r²SCAN+rVV10 gives a neutral P atom on N's site in bare GaN(11-20) surface (1.14 nm² slab cell) (remark: this method missed its lab check) a ΔE_seg, 5th atomic layer → surface layer (< 0 if favourable) of -2.58 eV, a segregation energy E(atomic layer 2) − E(atomic layer 5) of -0.41 eV, a third-atomic-layer segregation energy referenced to the fifth atomic layer (negative if exothermic) of -0.24 eV and an energy of segregation from the 5th to the 4th atomic layer (negative when favoured) of -0.06 eV.